DFT results

formula & space group & system & method & remark & result \\
\hline
As1 Li1 Sn1 & #166 & (10-10) plane strained biaxially by -2% & LAK & - & energy relative to the unstrained structure 3.111 meV/atom; mean in-plane stress (negative in compression) -1.070 GPa \\
Cd1 Mg1 S1 Se1 & #160 & -2.25% (0001) biaxial strain, out-of-plane dimension fixed & GGA-PBEsol & - & energy relative to the unstrained structure 11.03 meV/atom; mean in-plane stress (negative in compression) -3.062 GPa \\
Re1 Ti2 V9 & #65 & (010) plane strained biaxially by +2% & PET-OMat-S (machine-learned potential) & - & energy relative to the unstrained structure 4.339 meV/atom; mean in-plane stress (negative in compression) 2.330 GPa \\
Al3 Ga2 In1 Sb6 & #156 & (11-20) plane strained biaxially by -1% & PET-MAD-S 1.6+D3(BJ) (machine-learned potential) & - & energy relative to the unstrained structure 1.914 meV/atom; mean in-plane stress (negative in compression) -1.032 GPa \\
dhcp palladium & - & under uniaxial strain of -0.8% in the [11-20] direction & MEAM (force field) & - & energy relative to the unstrained structure 0.481 meV/atom; uniaxial stress (tension positive) -1.338 GPa \\
alpha-Ti & P63/mmc & -2.4% uniaxial strain along [1-100], other dimensions held & MACE-MPA-0 (machine-learned potential) & - & energy relative to the unstrained structure 6.071 meV/atom; uniaxial stress (tension positive) -4.699 GPa \\
MgHgZnSe3 & P3m1 & -1% biaxial strain in the (11-20) plane & GGA-PBEsol & - & energy relative to the unstrained structure 1.319 meV/atom; mean in-plane stress (negative in compression) -0.815 GPa \\
LiI (lithium iodide) & #164 & under uniaxial strain of +0.5% in the [1-100] direction & rVV10 & - & energy relative to the unstrained structure 0.027 meV/atom; uniaxial stress (tension positive) 0.053 GPa \\
Cu4 Ni2 Sb3 Sn3 & #155 & (11-20) plane strained biaxially by +3% & PET-OMat-S (machine-learned potential) & - & energy relative to the unstrained structure 11.47 meV/atom; mean in-plane stress (negative in compression) 3.323 GPa \\
Ag4 Br5 Na1 & #139 & (001) plane strained biaxially by -0.8% & vdW-DF-C09 & - & energy relative to the unstrained structure 0.874 meV/atom; mean in-plane stress (negative in compression) -0.771 GPa \\
AlN (aluminum nitride) & #136 & (110) plane strained biaxially by -2% & MEAM (force field) & doubtful: it relaxed to a cell whose proportions differ from the given one's by over 8% & energy relative to the unstrained structure 10.87 meV/atom; mean in-plane stress (negative in compression) -8.180 GPa \\
Ba2LaTaO6 & R-3 & -3% biaxial strain in the (0001) plane, other dimensions held & PET-OMat-S (machine-learned potential) & - & energy relative to the unstrained structure 29.74 meV/atom; mean in-plane stress (negative in compression) -10.28 GPa \\